Simulation summary

formula, space group, system, functional, principal ¹³C hyperfine value (smallest in size) [MHz], principal ¹³C hyperfine value (middle in size) [MHz], principal ¹³C hyperfine value (largest in size) [MHz], core-polarization part of the isotropic ¹³C hyperfine coupling [MHz]
C, Fd-3m, "substitutional Mg, charge 0, spin 1, about C3v symmetry, nucleus: C with 4 C at 1.54 to 1.56 Å, 2.53 Å from the atom with the most spin, mean of 3 alike", HSE, 2.05, 3.64, 4.27, -0.85